Calculated properties

Formula & Space group & System & Theory & Remark & Result \\
\hline
reaction TiF3(NH2)(g) → TiF2(NH2)(g) + F(g) & - & - & B2GP-PLYP-D3(BJ)//ωB97X-D3(BJ) & not checked against measurements & D_0 5.79 eV \\
substrate-free ZrO2 film 8 cation layers thick, cut parallel to the (011) plane of the monoclinic P21/c crystal & - & HF coverage of 1 per 38 Å² on each side & r2SCAN+rVV10 & not checked against measurements; sensitive to the arrangement of H; the k-mesh can miss a band edge & IP (average of both sides) 7.60 eV; mean of the top- and bottom-surface EAs 3.31 eV; calculated E_gap (counting any surface states) 4.28 eV \\
In-Zn-O in the amorphous phase (In:Zn at. ratio 1:3) & - & O atom (bonded to 1 In and 3 Zn; 3.29 Å from the defect) at an O vacancy (charge +2; the missing O was bonded to 2 In and 2 Zn; nearest metals In at 2.2 Å, Zn at 2.5 Å, Zn at 2.5 Å, In at 2.7 Å and In at 3.2 Å) & LAK on r2SCAN geometries & such values missed their lab check; a learned potential made the glass; the sign means little, as η is near 1 & C_Q(¹⁷O) -4.10 MHz \\
gaseous Cu(hfac)2(NH3) & - & hfac: hexafluoroacetylacetonato & PBE0-D3(BJ) & - & dipole moment μ 5.10 D; E_HOMO -7.51 eV; calculated HOMO–LUMO gap 4.50 eV; zero-point correction 456.7 kJ mol⁻¹; S° at T = 298 K 787 J/(mol K); harmonic vibrational frequency of the most intense IR band 1240 cm⁻¹ \\
Ti-doped polar orthorhombic ZrO2 (Pca2₁) with Ti on 6.25% of cation sites & - & (111) epitaxial film, biaxial strain of +2%, alloy modelled by one Zr30Ti2O64 SQS, spatially uniform switching by oxygen transit through the metal planes, via Pbcm & r2SCAN+rVV10 & - & mean anion–cation relative displacement 0.786 Å; effective charge per anion over the polarization reversal path -2.03 e \\
gas-phase reaction GaH2(SiH3) → GaH + SiH4 & - & - & ωB97M(2)//PBE0-D3(BJ) & not checked against measurements & ΔH_298K for the reaction 70.3 kJ mol⁻¹ \\
dizirconium silicide & I4/mcm, #140 & point defect V_Si & DFT-PBEsol & the same calculation in r2SCAN missed its lab check on diffusion in compounds & migration barrier along c 1.62 eV; activation energy for diffusion along c (formation + migration), stoichiometric crystal at 300 °C 4.05 eV \\
elementary step SiF3N(CH3)2* → SiF2N(CH3)2* + F* on the Ni-terminated (100) surface of δ-Ni2Si (axes b < a < c) & - & - & RPBE//rev-vdW-DF2 & not checked against measurements & ΔEr (each adsorbed species calculated separately) -0.11 eV \\
Pt2Al & Pmma & r2SCAN structure, axes b < c < a & DFT-r2SCAN & - & areal ballistic conductance for transport normal to the (111) plane 0.156 ×10¹⁵ S/m² \\
clean monoclinic WO3(001) & - & ordered monolayer of the thiol C11H24OS (R-SH → RS* + H*, R = 11-hydroxyundecyl, H* on a surface anion), coverage 1.84 molecules nm⁻², 1 per surface cell & rev-vdW-DF2 & this kind of calculation missed its lab check; protons moved, so the layer isn't quite the equation's product & film thickness from the topmost atom of the uncoated substrate to the topmost atom of the monolayer, ignoring hydrogen 5.6 Å \\
amorphous multicomponent oxide with In, Ga and Zn cations in a mole ratio of 2:1:2 & - & O vacancy (charge +1; the missing O was bonded to 1 In and 3 Zn; nearest metals Zn at 1.5 Å, Zn at 2.1 Å, In at 2.5 Å, Zn at 3.5 Å and Ga at 3.6 Å) & DFT-HSE06 & not checked against measurements; a learned potential made the glass; it may ionize in a larger cell & energy relative to the average of the two neighboring charge states (positive if this form is never stable) 0.62 eV \\
dissociative electron ionisation of an isolated PbH2 molecule giving neutral PbH, H⁺ and 2 outgoing electrons & - & - & ωB97M-V//ωB97X-D3(BJ) & not checked against measurements & thermodynamic energy threshold E_thr at 0 K 15.62 eV \\
Si-O scission by HF with H3O⁺ (aqueous, HSQ cluster model SiH2(OSiH3)-OSiH3) & - & 3 extra explicit H2O, [preassociated etchant] = 1 M, associative mechanism & r2SCAN-D4/SMD//B3LYP-D4 & this method missed its lab check; the change with temperature is unreliable & log10(k_Eyring/s⁻¹) per bond at 80 °C with 1 mol/L pre-associated etchant 1.9 \\
bare (110) face of molybdenum & - & inhibitor layer of benzotriazole (bound by benzotriazole → C6H5N3*), 1.54 nm² supercell, coverage of 0.7 molecules/nm² & r2SCAN+rVV10 & sensitive to the site & average C-Mo bond length to the surface 2.46 Å; average N-Mo bond length to the surface 2.13 Å; mean qB of the largest adsorbed fragment of each molecule -2.49 e; change in the cell's dipole moment from the uninhibited surface (positive if its positive end points outward) 0.42 e Å \\
4H-silicon carbide & - & point defect Fe_Si, 4H polytype, charge +1, spin 3/2, on the hexagonal site of Si, about C3v symmetry, nucleus: Si with 4 C at 1.87 to 1.89 Å, 3.13 Å from the atom with the most spin, mean of 3 alike & PBEsol on HSE06 geometries & the ground state is unsure; not a gapped ground state in this method; the isotropic part lacks core polarization & ²⁹Si isotropic hyperfine coupling constant -12.0 MHz; anisotropic HF interaction constant b for ²⁹Si (defined by A∥ = a + 2b) -1.37 MHz \\
Sr-site co-doped Ruddlesden-Popper Sr3Ti2O7 (1 La + 1 Na per 2-formula-unit cell) & - & relaxed to zero stress, lowest-energy configuration sampled, SG P1 & DFT-PBEsol & not checked against measurements & lowest optical phonon frequency at q = 0 (24-atom cell, no non-analytic correction) 59 cm⁻¹; Gamma-point frequency of the top optical branch (24-atom cell, nonanalytic term omitted) 810 cm⁻¹ \\
dissociation of adsorbed TiH(NH2)F into adsorbed TiH(NH2) and F on the N/Ti-terminated TiN(100) surface & - & - & harmonic transition-state theory on rev-vdW-DF2 & this method missed its lab check on barriers & log₁₀ of the forward rate constant kf (s⁻¹) at 200 °C -4.2; log₁₀ of the forward rate constant kf (s⁻¹) at 300 °C -1.3; log₁₀ of the forward rate constant kf (s⁻¹) at 400 °C 0.7; 300 °C reverse rate constant per site at unit coverages, log10(k/s⁻¹) 7.5 \\
elementary step Al(CH3)Cl* + * → AlCl* + CH3* on Rh(111) & - & - & rev-vdW-DF2 & this method missed its lab check & reaction barrier measured from the adsorbed reactant 0.17 eV \\
Si–Ge oxidation reaction between HO2⁻ and the Si(GeH3)(OH)2–GeH3 molecular cluster model of SiGe in aqueous solution & - & stepwise oxidation mechanism, 3 additional explicit waters, etchant concentration 1 mol/L & PBE0-D3(BJ)/SMD//B3LYP-D4 & this method missed its lab check & reactant-complex free energy at 25 °C, referenced to the free reactants -22.5 kJ mol⁻¹; ΔG_TS1 relative to the sum of the isolated reactants (Si–O bond making, T = 25 °C) 21.9 kJ mol⁻¹; G(adduct intermediate) − G(separated reactants) at 25 °C -1.9 kJ mol⁻¹; ΔG‡ of TS2 measured from the separated reactants at 25 °C (Ge–O formation with Si–Ge and O–O scission and H transfer) 3.5 kJ mol⁻¹; ΔGPC relative to isolated reactants (T = 25 °C) -458.8 kJ mol⁻¹ \\
Mn substituting for Cu at the Σ5 (310)[001] symmetric tilt grain boundary in θ-CuAl2 & - & substituting for Cu 2.0 Å from the boundary plane, one solute atom per 0.91 nm² & DFT-r2SCAN & not checked against measurements & solute binding energy relative to a substitutional site in bulk CuAl2, negative if bound 0.06 eV \\
wurtzite Al0.67Sc0.33N with Be on 2.08% of the cation sites and O on 2.08% of the anion sites & - & stress-free, one quasi-random Al31Sc16BeN47O cell & DFT-PBEsol & - & c-axis longitudinal acoustic velocity with piezoelectric stiffening 8.44 km/s \\
adsorbate-free β-Ga2O3(010) & - & Cl atom (bonded to 2 Ga of the surface) of the adsorbed product of the step MoO2Cl2 → MoO2Cl* + Cl*, coverage = 0.73/nm2 & HSE06 ΔSCF on r2SCAN+rVV10 geometries & not checked against measurements; the surface is metastable, as it has a lower form; the product may have lower forms & Cl 2p3/2 core-level shift with respect to Mo-bound Cl in gaseous MoO2Cl2 -1.12 eV \\
corundum (alumina) & - & point defect Ga_Al, charge state q = 0 & r2SCAN + T-matrix & not checked against measurements & phonon-scattering resonance frequency f_res 5.8 THz \\
gaseous ClF5 & - & name: chlorine pentafluoride & ωB97X-D3(BJ) & - & minimum center–ligand bond length r(Cl–F) 1.600 Å; longest Cl–F distance from the central atom to a ligand 1.657 Å; min ∠F-Cl-F 86 °; maximum bond angle θ(F-Cl-F) 172 ° \\
amorphous In-Ga-Zn oxide (In:Ga:Zn = 3:1:2) & - & O atom (bonded to 2 In and 2 Zn; to 2 In and 1 Zn without the defect; 2.59 Å from the defect) at interstitial H (charge -1; as H on metal; nearest metals Zn at 1.7 Å, In at 1.9 Å, In at 2.8 Å, Zn at 3.0 Å and Zn at 3.2 Å) & DFT-r2SCAN & such values missed their lab check; a learned potential made the glass; usually not the lowest form at this charge; includes a lasting rearrangement of the glass & C_Q(¹⁷O) 2.71 MHz; EFG asymmetry parameter η 0.18 \\
a-InGaZnO4 & - & O atom (neighbours Ga at 1.91 Å (which has 3 O), Zn at 2.02 Å (4 O), Zn at 2.07 Å (4 O), Zn at 2.08 Å (4 O); 2.74 Å from the defect) at an O vacancy (charge 0; the missing O was bonded to 2 Ga and 1 Zn; nearest metals Ga at 1.4 Å, Ga at 1.5 Å, Zn at 2.8 Å, In at 2.9 Å and In at 3.4 Å) & LAK on r2SCAN geometries & such values missed their lab check; a learned potential made the glass; includes a lasting rearrangement of the glass & C_Q(¹⁷O) -3.00 MHz; EFG asymmetry parameter η 0.70 \\
the aqueous cleavage of the Si-N bond of Si(OH)2-NH in the ring Si(OH)2NH(SiH2NH)3 (a cluster model of silicon nitride) by acid hydrolysis with H3O⁺ & - & 3 further explicit waters, etchant at 1 mol/L, associative path & ωB97M-V/C-PCM//B3LYP-D4 & this method missed its lab check & reactant-complex free energy at 25 °C, referenced to the free reactants 10.4 kJ mol⁻¹; ΔG_TS1 relative to the sum of the isolated reactants (Si–O bond making, T = 25 °C) 38.6 kJ mol⁻¹; free-energy difference at 25 °C (first intermediate, an adduct, minus separated reactants) 37.7 kJ mol⁻¹; free energy of intermediate 2 (an adduct) with respect to the isolated reactants at 25 °C 37.4 kJ mol⁻¹; ΔGPC relative to isolated reactants (T = 25 °C) -39.5 kJ mol⁻¹ \\
one Na atom on free-standing graphene with a divacancy whose 4 rim atoms are replaced by N and O in turn & - & where it lands & r2SCAN+rVV10 & - & atoms-in-molecules (AIM) charge on Na 0.90 e; Na magnetic moment (Hirshfeld) 0.00 μB; total magnetic moment 0 μB; shortest Na-N distance 2.26 Å; shortest Na-O distance 2.28 Å \\
the reaction SiClCH3* → CH3* + SiCl* on Si-terminated Mo3Si(110) & - & - & optB88-vdW//rev-vdW-DF2 & not checked against measurements & ΔEr (each adsorbed species calculated separately) 0.29 eV \\
reaction MeCpH* → (MeCp)* + H* on Ir(211) & - & MeCpH: 1-methylcyclopentadiene & optB88-vdW//rev-vdW-DF2 & not checked against measurements & ΔEr (each adsorbed species calculated separately) -0.22 eV \\
the gas-phase dissociative ionization e⁻ + IrF4 → IrF3⁺ + F + 2 e⁻ & - & - & B2GP-PLYP-D3(BJ)//ωB97X-D3(BJ) & not checked against measurements; includes a large, rough spin-orbit shift; a ground state's spin is unsure & thermodynamic energy threshold E_thr at 0 K 14.54 eV \\
wurtzite gallium nitride & P6_3mc, #186 & point defect N_Ga, minimum-energy configuration at every charge state & DFT-HSE06 & not checked against measurements & (+1/0) charge transition level above the VBM at -1.5% hydrostatic volume change 1.867 eV; (+1/0) charge transition level above the VBM at +1.5% hydrostatic volume change 1.827 eV; ε(+1/0) − E_VBM at -2% biaxial (001) strain 1.715 eV; thermodynamic transition level (+1/0) relative to the valence band maximum, uniaxial stress along [100] giving -1% strain, energetically preferred orientation 1.787 eV; thermodynamic transition level (+1/0) relative to the valence band maximum, uniaxial stress along [100] giving +1% strain, energetically preferred orientation 1.820 eV \\